Computed values

amorphous SiO2 with a surface OH density of 4.1 nm⁻², etch step (*O)2SiF2 + Cl2(g) → (*O)SiClF2 + *OCl (Cl2 breaking the Si-O back bond; once the site has reacted with 1 HF), fourfold-coordinated Si, initially 1.57/1.58 Å from its F neighbors and 1.61/1.61 Å from its O neighbors, 1.61 Å bond dissociates, 1.45 nm² simulation cell; HSE06-D3(BJ)//r2SCAN+rVV10 with a ωB97M-V cluster correction (remark: not checked against measurements; one patch of a glass that a learned potential made; one site of one small amorphous model; the surface is metastable, as it has a lower form); binding energy of the reactant to the surface (negative if bound) -0.34 eV; energy change on forming the product from the separated reactants 0.96 eV
clean Si(001)-(2×1) surface, reaction GeH3CH3(g) → GeH2CH3* + H* (dissociative adsorption) at neighbouring atoms of two dimers in one row (bare Si and bare Si), 2.36 nm² surface cell; r2SCAN+rVV10 (remark: not checked against measurements); binding energy before reaction (negative if bound) -0.64 eV; reaction energy ΔE, separated reactants → product, at the most favorable site found -2.32 eV